DFT results

According to r²SCAN+rVV10, an m-ZrO₂ (1̄11) slab in vacuum (P21/c, 6 cation layers) (bare, doped with 1 La for Zr and 1 F for O per 44 Å² cell, dopants in the middle layers) (remark: not checked against measurements) has a shortest distance from La to F of 2.41 Å and a mean change in the bond vectors far from the dopants of 0.03 Å.